RPBE//rev-vdW-DF2 run on the reaction SiCl(CH3)3* → Si(CH3)3* + Cl* on W(110) (remark: not checked against measurements) finished: energy change of the surface reaction, each species adsorbed on its own = -0.94 eV